{"formula": "zincblende SiGe", "sg": "F-43m, No. 216", "case": "vacancy-hydrogen pair (V_Si–H_i), chemically ordered alloy, defect charge +1", "xc": "DFT-r2SCAN", "remark": "leaves out electrons in basins with no nucleus", "Ge Bader charge (one atom, 2.0 Å from the defect center) [e]": -0.03, "⟨q_Bader⟩ over 3 Ge atoms at 2.5 Å from the defect centre [e]": -0.24, "⟨q_Bader⟩ over 3 Si atoms at 3.6 Å from the defect centre [e]": 0.37, "⟨q_Bader⟩ over 6 Si atoms at 3.9 Å from the defect centre [e]": 0.33, "⟨q_Bader⟩ over 2 Si atoms at 4.4 Å from the defect centre [e]": 0.36}
{"formula": "Ge-I", "case": "substitutional platinum, -2 charge state, lattice parameters fixed at experimental values", "xc": "DFT-r2SCAN", "mean net Bader charge of 3 germanium atoms located 2.4 Å from the center of the defect (algebraically lower of 2 site types there) [e]": 0.20, "Ge QTAIM charge (single atom, 2.4 Å from the defect centre, higher-valued of 2 site types there) [e]": 0.28, "⟨q_Bader⟩ over 2 Ge atoms at 3.8 Å from the defect centre [e]": 0.00, "⟨q_Bader⟩ over 4 Ge atoms at 3.9 Å from the defect centre [e]": -0.01, "⟨q_Bader⟩ over 3 Ge atoms at 4.0 Å from the defect centre [e]": 0.00, "⟨q_Bader⟩ over 3 Ge atoms at 4.1 Å from the defect centre [e]": -0.02}
{"formula": "alpha-quartz GeO2", "sg": "P3121", "case": "vacancy of O, charge +2, atom: Ge with 4 O at 1.72 to 2.01 Å, part of the defect", "xc": "DFT-r2SCAN", "net Bader charge on Ge in the ground state [e]": 2.46, "change in Ge Bader charge relative to the perfect crystal [e]": -0.06}